DFT results

Within MACE-MPA-0 (machine-learned potential), P incorporated on the Se sublattice in MgAl₂Se₄ [I4̄2m] (substitution level 1/20) is found to have an energy of substitution of 1.72 eV.
Within r2SCAN meta-GGA, Ru incorporated on the Cd sublattice in rocksalt CdSe (dopant: Ru, 3.7%) (remark: doubtful) is found to have a M_tot per cell of 0.473 μ_B and a largest local spin magnetic moment μ_spin of 0.344 μ_B.
Within HSE06 hybrid DFT, a (112̄0) slab of BaTiF₆ [R3̄m] (thickness t = 3.7 Å) is found to have an avg. NN distance rNN of 1.963 angstrom, a film thickness (nucleus to nucleus) of 2.541 angstrom and a minimum distance between any two atoms of 1.861 angstrom.
Within mBEEF, Co incorporated on the Cu sublattice in CaCuAs [P31m] (substitution level 1/9) is found to have a M_tot per cell of 2 μ_B and a largest local spin magnetic moment μ_spin of 1.803 μ_B.
TiNbMo [P3m1] was studied in OFR2 (remark: doubtful: it includes the strain energy of another functional's geometry), where its enthalpy of formation equals -0.08 eV/atom.
A (112̄0) slab of CsMnBiCl₆ [P312] (thickness t = 13.7 Å) was studied in DFT (PBEsol), where its magnetization M equals 0.56 μ_B/atom.
Within MACE-MPA-0 (machine-learned potential), the neutral As vacancy (next to 4 In) in In₃Ga₅P₅As₃ [Pmm2] (32-atom cell, μi = μi(pure element)) is found to have an energy of formation of 1.69 eV.
Within HISS, Ta substituting for Sc in MgLaSc2Pd4 [R-3m] (1 in 8) is found to have a DOS within ~0.4 eV of EF of 0.522 states/eV per atom.
Within PBEsol+DMFT, MgV₄S₈ [F4̄3m] is found to have a largest screened d-shell local moment in the paramagnetic phase of 1.033 μ_B and a largest unscreened (instantaneous) d-shell local moment of 1.998 μ_B.
The neutral Zr vacancy in ScZrSi [P4/nmm] (supercell size: 24 atoms) was studied in r2SCAN meta-GGA, where its average outward displacement of the defect's nearest neighbors equals -0.109 angstrom and its maximum host-atom displacement equals 0.303 angstrom.
A neutral Na vacancy (6-fold site) in CsNa2Bi [P-3m1] (32-atom cell, from the pure elements) was studied in DFT (PBEsol), where its energy of formation equals 1.33 eV.
Cu incorporated on the Mg sublattice in CaMgTi₂O₆ [R3] (substitution level 1/4) was studied in HSE06 hybrid DFT (remark: doubtful), where its theoretical widest gap in the density of states around EF equals 2.907 eV.
A (010) slab of Cs₂NH₅ [Cm] (thickness t = 10.9 Å) was studied in HSE06 hybrid DFT, where its ionization potential (IP) equals 3.71 eV.
A (100) slab of Rb₂TiCl₄Br₂ [I4/mmm] (thickness t = 10.7 Å) was studied in HISS (remark: doubtful: it includes the strain energy of another functional's geometry), where its surface energy σ equals 0.08 J m-2.
Substitutional vanadium (site 2 of 3) in open-framework Si (Si24) (substitution level 1/36) was studied in DFT (PBEsol), where its M_tot per cell equals 1 μ_B and its largest local spin magnetic moment μ_spin equals 1.040 μ_B.
Within PET-MAD-S 1.6 (machine-learned potential), BaCa₂Zn₂Ga₂ [R3̄m] is found to have a lowest optical phonon frequency at Γ (imaginary shown as negative) of 57.28 cm⁻¹.
Within r2SCAN+D3(BJ), a sheet of Cu2SnBr6 [R-3] (2 layers) is found to have a theoretical smallest direct gap of 0.540 eV.
CaIr₂SiGe [P4/nmm] was studied in MACE-MPA-0 (machine-learned potential), where its c44 equals 42.25 GPa, its Poisson's ratio (Voigt–Reuss–Hill average) equals 0.364, its longitudinal acoustic velocity (polycrystalline average) equals 4.484 km/s, its transverse acoustic velocity vT in polycrystalline form equals 2.075 km/s and its Debye characteristic temperature from elastic data equals 267.4 K.
The neutral As vacancy (site 1 of 3) in GaAl₅P₃As₃ [Pmm2] (24-atom cell, μi = μi(pure element)) was studied in r2SCAN-L (remark: doubtful: it includes the strain energy of another functional's geometry), where its energy of formation equals 4.22 eV.
Within B3PW91, In6NAs5 [P3m1] is found to have a theoretical widest gap in the density of states around EF of 0.412 eV and a theoretical occupied-unoccupied gap of 0.412 eV.
W₂Mo₂S₂Te₅Se [Cm] was studied in r2SCAN+D3(BJ), where its a-axis lattice constant equals 11.78 angstrom, its unit-cell parameter b equals 6.812 angstrom, its c-axis lattice parameter equals 8.163 angstrom, its mass per unit volume equals 7.900 g cm⁻³, its avg. NN distance rNN equals 2.549 angstrom and its conventional-cell β equals 120.6 degrees.
A neutral Si-on-Zn antisite defect in SrZn₄Si₃ [P4/mmm] (32-atom cell, μi = μi(pure element)) was studied in DFT (PBEsol), where its energy of formation equals 0.74 eV.
rocksalt VN [Fm3̄m] was studied in DFT-LDA, where its DOS within ~0.4 eV of EF equals 0.890 states/eV per atom.
Ga₆PAs₅ [P31m] was studied in r2SCAN meta-GGA, where its theoretical widest gap in the density of states around EF equals 1.154 eV and its theoretical occupied-unoccupied gap equals 1.154 eV.